Calculations on CsIn7S9 (space group Pmmn, #59) (T/K = 300) with r2SCAN+rVV10 yield a lattice thermal conductivity of 1.2 W/(m K), an isotopically pure lattice thermal conductivity of 1.2 W/(m K), a lattice thermal conductivity in 100 nm grains of 1.0 W/(m K), a lattice thermal diffusivity of 0.80 mm²/s, an isochoric heat capacity of 1.49 MJ/(m³ K) and a heat capacity weighted anharmonic linewidth percent of frequency of 2.9.